Simulation summary

X2-scandium oxyorthosilicate [C2/c, no. 15]; r²SCAN; r2SCAN full-QHA average linear CTE at room temperature 5.2 10⁻⁶/K; fraction of the positive contribution to thermal expansion canceled by modes with negative Grüneisen parameters at room temperature (r2SCAN) 13 %; min. directional CLTE (r2SCAN, 300 K) 1.4 10⁻⁶/K; highest linear thermal expansivity over all directions at room temperature from r2SCAN 7.9 10⁻⁶/K; vs lab value: linear thermal expansion coefficient = 6.65 10⁻⁶/K (ceramic, 298 to 1723 K)
zircon-type yttrium arsenate; r²SCAN; r2SCAN full-QHA average linear CTE at room temperature 3.9 10⁻⁶/K; fraction of the positive contribution to thermal expansion canceled by modes with negative Grüneisen parameters at room temperature (r2SCAN) 17 %
CuZn2GaS4 [I-42m]; r²SCAN; r2SCAN full-QHA average linear CTE at room temperature 8.6 10⁻⁶/K; fraction of the positive contribution to thermal expansion canceled by modes with negative Grüneisen parameters at room temperature (r2SCAN) 3 %
orthorhombic K₂MnSe₂ [Ibam, no. 72]; r2SCAN+rVV10; r2SCAN full-QHA average linear CTE at room temperature 23.7 10⁻⁶/K; fraction of the positive contribution to thermal expansion canceled by modes with negative Grüneisen parameters at room temperature (r2SCAN) 5 %